Calculated properties

| Compound | Symmetry | Functional | Energy released on reaction with solid Cu [eV per Cu atom] | First-step mass gain due to Cu uptake [%] |
|---|---|---|---|---|
| rhombohedral cobalt nickel silicide CoNiSi4 | R-3m, rhombohedral | DFT (r2SCAN) | 0.02 | 221.1 |